Computed values

We ran HSE06 on Sb 3d5/2 core-level photoemission in ordered GaSb0.25As0.75 [P-43m, no. 215] and found that its binding energy E_B (E_VBM = 0) is 524.69 eV.
We ran HSE06 on In 3d5/2 core-level photoemission in AgCdInS3 [Cm, no. 8] and found that its binding energy E_B (E_VBM = 0) is 441.67 eV.